Simulation summary

VHf3Si4 (space group Pmmm), on the lattice of Ti3VSi4
functional: HSE
average DOS within approximately ±0.2 eV of the Fermi level: 0.336 states/eV per atom